Computed values

monoclinic ZrO2 (space group P21/c), Si on Zr's site, net spin 1 μB at charge +1 and 0 μB at charge 0, in a metastable form at charge +1 by HSE06 + one-dimensional multiphonon theory (remark: the host also self-traps holes; from an extrapolated curve; near or past the s-wave limit, so it only shows fast capture; such values missed their lab check badly, and real capture can be far faster) → direct multiphonon capture cross-section at 300 K (hole capture at charge 0) 5.5e-15 cm², direct multiphonon capture cross-section at 150 K (hole capture at charge 0) 5.6e-15 cm², direct multiphonon capture cross-section at 450 K (hole capture at charge 0) 5.6e-15 cm², direct multiphonon capture coefficient at 300 K (hole capture at charge 0) 3.5e-08 cm³/s, activation energy of the capture cross-section near 300 K (hole capture at charge 0) 0.00 eV
organosilicate glass (SiCOH) with one methyl group to each Si (modelled as Si22C22O33H66), reaction Si-CH3 + HF → Si-F + CH4 of one molecule with one Si-CH3 bond, at one 1.84 Å bond picked as typical, with the attacked Si bonded to 3 O and 1 C, and the leaving C to 3 H and 1 Si at angles of 110°, 111° and 112° to the bond by transition-state theory on r2SCAN+rVV10 (remark: not checked against measurements; the glass is a bond-switching model; no tunnelling or back reaction) → log10 of the prefactor in s⁻¹ (including the zero-point term, 25 °C) 13.7, log10 of the rate constant in s⁻¹ (once the molecule is beside the bond, 400 °C) -1.5, log10 of the rate per bond in s⁻¹ (in equilibrium with the gas at 1 bar, 400 °C) -4.7, log10 of the prefactor in s⁻¹ (including the zero-point term, 400 °C) 12.8, log10 of the rate constant in s⁻¹ (once the molecule is beside the bond, 900 °C) 4.3, log10 of the rate per bond in s⁻¹ (in equilibrium with the gas at 1 bar, 900 °C) -0.3